First-principles data

* MnRh5Pt6 in Immm: DFT-r2SCAN abs(m_spin) on Mn (SOC) 3.93 μB